DFT-PBE run on WC-type VN (space group P-6m2), (11-20) surface, 6.9 Å film finished: near-Fermi-level density of states (DOS, window half-width ≈ 0.2 eV) = 0.695 states/eV per atom
revPBE run on (11-20)-oriented Si2CGe surface (space group R3m), slab thickness = 5.0 Å (remark: doubtful) finished: near-Fermi-level density of states (DOS, window half-width ≈ 0.2 eV) = 0.319 states/eV per atom
DFT-r2SCAN run on WGeSi (space group Cmcm) finished: near-Fermi-level density of states (DOS, window half-width ≈ 0.2 eV) = 0.115 states/eV per atom
DFT (LDA) run on Au2Ag intermetallic (space group P-3m1) finished: near-Fermi-level density of states (DOS, window half-width ≈ 0.2 eV) = 0.272 states/eV per atom, mean carrier speed at the Fermi energy = 12.82 10⁵ m/s